Formula  Symmetry  Case  Method  Remark  γ_surf [J m-2]
Ag2ZnSiTe4  I-42m  (101) surface  r2SCAN+rVV10  -  0.39
Li3WO4  P2/c, monoclinic  (10-1) facet  r2SCAN  -  0.29
caesium iodide  Fm-3m, cubic  (311) facet  r2SCAN+rVV10  -  0.22
Mg2Ni3Si  R-3m  (12-32) surface, no spin  r2SCAN+rVV10  -  2.20
Hf2AlSi2  Immm, orthorhombic  (121) facet  r2SCAN  -  1.39
Zr4Re2N  Fd-3m, cubic  (110) facet  r2SCAN  -  2.26
CaCdSi2P4  I-4  (100) surface  r2SCAN+rVV10  -  0.95
LuSiB  P-6m2  (11-22) surface  PBEsol  -  1.76
MgCd3Se4  Pmn21  (100) surface  r2SCAN+rVV10  -  0.48
cubic spinel trigermanium tetranitride  -  (210) facet  r2SCAN  -  2.18
PtGa  P4/mmm, tetragonal  (212) facet  r2SCAN  perhaps lowered by a distortion  0.55
Sc2Zr  C2/m, monoclinic  (20-1) facet  r2SCAN  -  1.46
WSi15C16  Cm, monoclinic  (20-1) facet  r2SCAN  may be polar  2.64
Hf3Bi2Sb  Cmcm, orthorhombic  (041) facet  r2SCAN+rVV10  -  1.14
Hf4O  Cmce, orthorhombic  (001) facet  r2SCAN+rVV10  -  2.25
chalcopyrite silver gallium ditelluride  -  (110) facet  r2SCAN  -  0.28
BaAu2P4  Fddd, orthorhombic  (001) facet  r2SCAN  -  0.45
Sc3C  R-3m, rhombohedral  (0001) facet  r2SCAN+rVV10  -  1.16
Sr12Ga14O33  I-4, tetragonal  (301) facet  r2SCAN  -  0.97
Pd4CdSi2  P4_2/mnm, tetragonal  (101) facet  r2SCAN  -  1.27
Ta2V3C4  C2/m, monoclinic  (001) facet  r2SCAN  -  2.54
Sr2Ga2O5  Pbca  (001) surface  r2SCAN  -  1.15
HfTe  R-3m  (01-15) surface  r2SCAN+rVV10  -  0.07
NdMgCu4  F-43m, cubic  (331) facet  r2SCAN  -  1.33
MgTeO4  P2_1/c, monoclinic  (010) facet  r2SCAN  -  1.20
Ag2BiO3  Pnn2  (101) surface  r2SCAN  -  0.62
Fe13Si3  Pm-3m, cubic  (110) facet  r2SCAN  -  2.24
Na3AuSe2  R-3c, rhombohedral  (21-31) facet  r2SCAN+rVV10  may be polar  0.49
HfW2O8  P213  (100) surface  r2SCAN  -  0.64
ZnIn2SnP4  I-42m, tetragonal  (102) facet  r2SCAN  -  0.78
Cs2BaNb2O7  C2/m, monoclinic  (001) facet  r2SCAN  -  0.08
Nb2Ru3Ge2  R3m, rhombohedral  (01-15) facet  r2SCAN  may be polar  2.27